DFT results

formula, space group, system, method, remark, result
NbAl, Fd-3m, -, SevenNet-0 (machine-learned potential), -, lowest optical phonon at the zone centre (negative if imaginary) 115.9 cm⁻¹
InAl3N2P2, P3m1, -, r2SCAN+SOC, -, formation energy -0.56 eV per atom
ScGeSe3, R-3, -, r2SCAN+D3(BJ), -, calculated band gap 1.36 eV
Na2CdGeTe2Se2, C2, -, AM05, -, mean electron effective mass 0.13 electron masses
Hg4MgZnSe4Te2, C222, -, LAK, doubtful: it includes the strain energy of another functional's geometry, formation energy -0.37 eV per atom
CaAsS3, R-3, -, r2SCAN+D3(BJ), -, formation energy -1.07 eV per atom
K2HgSiSe4, I-42m, "ε_[001] = -1.2%, uniaxial", LDA, -, "energy relative to the unstrained cell 0.959 meV/atom; uniaxial stress, positive in tension -0.864 GPa"
Cd2GeS4, I-4, -, PBEsol, doubtful, hole mass (harmonic mean over directions) 0.430 m_e